{"formula": "FeScSi", "sg": "P-62m, No. 189", "xc": "r²SCAN", "K0 [GPa]": 114}
{"formula": "Fe₂MnCr₄", "sg": "I4/mmm, No. 139", "xc": "r²SCAN", "K0 [GPa]": 96}
{"formula": "AlAgMn₂", "sg": "Fm-3m, No. 225", "xc": "r²SCAN", "K0 [GPa]": 97}
{"formula": "LiSi2N3", "sg": "Cmc21", "xc": "r²SCAN", "K0 [GPa]": 169}
{"formula": "Sn₁₂Rh₄TiCa₃", "sg": "P4₂/mcm, No. 132", "xc": "r²SCAN", "K0 [GPa]": 78}
{"formula": "Al₄Fe₂Zn₃Te₁₂", "sg": "I-42m, No. 121", "xc": "r²SCAN", "K0 [GPa]": 34}
{"formula": "Ti₂Al₂O₇", "sg": "P1, No. 1", "xc": "r²SCAN", "K0 [GPa]": 169}
{"formula": "Ga₁₄Cu₆Ni₁₂Sc₆Ge", "sg": "Pm-3, No. 200", "xc": "r²SCAN", "K0 [GPa]": 138}
{"formula": "CuAl2-type Sn₂Fe", "xc": "r²SCAN", "K0 [GPa]": 81}
{"formula": "Bi", "sg": "I4₁/amd, No. 141", "experimental value": "Bi (R-3m): bulk modulus 30 GPa", "xc": "GGA-PBEsol", "K0 [GPa]": 55}
{"formula": "Fe2Ir3", "sg": "R-3m", "xc": "r²SCAN", "K0 [GPa]": 275}
{"formula": "HfCdMgLi₂O₅", "sg": "P1, No. 1", "xc": "r²SCAN", "K0 [GPa]": 131}
{"formula": "MoLa₃O₆", "sg": "R-3, No. 148", "xc": "r²SCAN+U", "K0 [GPa]": 124}
{"formula": "SnPbSe₃", "sg": "P2₁/m, No. 11", "xc": "r²SCAN+rVV10", "K0 [GPa]": 20}
{"formula": "Co2Ni", "sg": "P-3m1", "xc": "r²SCAN", "K0 [GPa]": 211}
{"formula": "Mo₇Nb₅Ba₉O₃₆", "sg": "C2, No. 5", "xc": "GGA-PBEsol", "K0 [GPa]": 198}
{"formula": "CoMn₃Ge", "sg": "P2₁3, No. 198", "xc": "r²SCAN", "K0 [GPa]": 118}
{"formula": "Dy2MoO5", "sg": "P2/m", "xc": "r²SCAN", "K0 [GPa]": 167}
{"formula": "DyMo2Fe10", "sg": "Immm", "xc": "r²SCAN", "K0 [GPa]": 159}
{"formula": "AlSi2C2N", "sg": "P63mc", "xc": "r²SCAN", "K0 [GPa]": 220}
{"formula": "Ga₃CoMn₄", "sg": "Im-3m, No. 229", "xc": "r²SCAN", "K0 [GPa]": 119}
{"formula": "OsTc₅Re₃Ge", "sg": "Amm2, No. 38", "xc": "r²SCAN", "K0 [GPa]": 328}
{"formula": "Al₂GaCuPN₅", "sg": "P1, No. 1", "xc": "r²SCAN", "K0 [GPa]": 208}
{"formula": "TcN", "sg": "Pm-3m, No. 221", "xc": "r²SCAN", "K0 [GPa]": 350}
{"formula": "Bh-ordered PtCo", "xc": "r²SCAN", "K0 [GPa]": 242}
{"formula": "Mn3Zn", "sg": "Cmcm", "xc": "r²SCAN", "K0 [GPa]": 82}
{"formula": "Sc₂SeS₂", "sg": "C2/m, No. 12", "xc": "r²SCAN", "K0 [GPa]": 59}
{"formula": "MnO₂", "sg": "I4₁/amd, No. 141", "experimental value": "MnO2 (pyrolusite, P42/mnm): bulk modulus 260 GPa (isothermal)", "xc": "r²SCAN+U", "K0 [GPa]": 192}
{"formula": "CoNi3Si8", "sg": "Pm-3m", "xc": "r²SCAN", "K0 [GPa]": 177}
{"formula": "Ti₁₁PbN₁₁", "sg": "P4/nmm, No. 129", "xc": "r²SCAN", "K0 [GPa]": 119}
{"formula": "Os₄CrSc₃Hg₆Ba₂O₂₄", "sg": "R-3, No. 148", "xc": "r²SCAN+rVV10", "K0 [GPa]": 189}
{"formula": "Fe₁₁MoTb", "sg": "Imm2, No. 44", "xc": "r²SCAN", "K0 [GPa]": 145}